Calculated properties

crystal  space group  theory  magnetic moment [Bohr magnetons per atom]
NaBaAu4  P6/mmm  DFT-r2SCAN  0.00